Simulation summary

1. LuCsTe2 (11-20) surface (space group R-3m, No. 166), film 4.4 angstroms in thickness: HSE06 hybrid DFT theoretical smallest direct gap 2.970 eV
2. Sn2Ni4YLa (space group P-6m2, No. 187), Cu on the Ni site (next to 1 La, 4 Ni, 3 Sn and 3 Y), on 1 of 16 sublattice sites: BEEF-vdW density of states within about 0.4 eV of the Fermi level 0.695 states/eV per atom
3. Ag6Au7 (space group R-3m, No. 166), Cd on the Ag site (16-fold site), on 1 of 24 sublattice sites: PET-MAD-S 1.6 (machine-learned potential) substitution energy -0.50 eV
4. InZn2La (space group Pmma, No. 51): HSE06 hybrid DFT theoretical band gap 0.00 eV
5. CaSn4Se6, (100) film, about 9 Å thick (on the ordered crystal's own axes): r2SCAN meta-GGA work function 4.89 eV
6. ordered Hf0.75Zr0.25PdGe (space group Pm, No. 6): PET-OMat-S+D3(BJ) (machine-learned potential) shear modulus (Hill average) 77.70 GPa, Young's modulus (Hill average) 201.3 GPa, highest zone-centre vibration of the computed cell 254.2 cm⁻¹, energy of mixing from ZrPdGe and HfPdGe in the Pnma structure -0.539 meV/atom, Poisson's ratio (Hill average) 0.295, longitudinal speed of sound in a polycrystal 4.883 km/s
7. Ba6PtAu2Zn (space group R3), neutral Pt interstitial, 30-atom cell: HSE06 hybrid DFT density of states within about 0.4 eV of the Fermi level 0.603 states/eV per atom
8. CuPd3Ba3, (001) surface slab, ~15 Å thick, indexed on the ordered crystal's axes, outermost Pd replaced by Rh: r2SCAN meta-GGA work function 2.52 eV
9. Ag2TlAlS4 (space group I-4), Zn substituting for Ag (site 1 of 2), 1 in 8: r2SCAN meta-GGA (remark: doubtful) net spin moment of the cell 0.333 μB, largest spin moment on one atom 0.037 μB
10. RuSr3NaO6 (space group R-3c, No. 167): r2SCAN+D3(BJ) (remark: not the ground state) largest spin moment on one atom 1.773 μB
11. IrAsTe (space group Pmn21, No. 31), neutral vacancy on the As sublattice, relative to the pure elements, supercell of 24 atoms: vdW-DF-cx (remark: doubtful: it includes the strain energy of another functional's geometry) formation energy 3.55 eV
12. silver aluminum selenide (10-10) surface (space group R-3m, No. 166), film 6.4 angstroms in thickness: TPSS ionization energy 4.67 eV
13. ordered PbSbO2I0.5Cl0.5 (space group Amm2, No. 38): DFT-LDA volume 19.4 Å³ per atom
14. FeBa3N3 (space group P63/m, No. 176), O on the N site, on 1 of 12 sublattice sites: HSE12s net spin moment of the cell 0.990 μB, largest spin moment on one atom 2.735 μB
15. GaHgCoRh (space group F-43m, No. 216): PBEsol+DMFT theoretical band gap 0.00 eV
16. SnZrCa2N4 (space group P2/m, No. 10): HSE06 hybrid DFT theoretical band gap 2.16 eV